Simulation summary

- In4TeSe2 in Pnnm: Boltzmann equation in r2SCAN+rVV10 off-diagonal share of the lattice thermal conductivity at 300 K from r2SCAN Boltzmann transport 15.45 %, max-to-min anisotropy ratio of the phonon thermal conductivity at 300 K from r²SCAN BTE calculations 2.22, lattice thermal conductivity along the least conductive direction at 300 K (BTE, r2SCAN) 0.54 W/(m K), mean ratio of phonon line width to phonon frequency at 300 K (DFT-BTE, r2SCAN) 3.48 %, average lattice thermal conductivity at 300 K from the Boltzmann transport equation with r2SCAN 0.81 W/(m K)
- YGa3(BO3)3(OH)3 in R3: r2SCAN shear modulus G 50 GPa, Young's modulus of elasticity 136 GPa
- CoRu3Ga4 in Im-3m, (211) surface: r2SCAN surface energy 1.98 J/m^2
- IrVSi in F-43m: HSE06 theoretical smallest direct gap 1.99 eV
- Au2Cs(130) surface in Pmma: r2SCAN+rVV10 surface energy 0.43 J/m^2
- CaTl8O5 in R-3m, carriers: both: HSE06 smallest HSE06 direct gap between the first and second conduction bands near the band edge (up to 5 eV) 0.15 eV, mh* in the lightest direction (HSE06) 0.72 m0, maximum effective mass of holes over all directions with the HSE06 hybrid functional 3.20 m0, HSE06 density-of-states hole mass mdh 3.04 m0, assured hole density-of-states effective mass (HSE06) 3.04 m0, hole Fermi surface complexity factor (HSE06) 5.6
- RhFe3 in Fm-3m: r2SCAN crystal density 8.92 g/cm³, energy above the convex hull of competing phases 23 meV/atom, E_coh per atom 5.00 eV atom⁻¹, Fermi-level density of states 0.28 per eV per atom
- WV2HfSrO11 in Cc: r2SCAN, static, by perturbation theory static powder d_eff 4.36 pm/V, static SHG d_max (parallel polarizations) 6.83 pm/V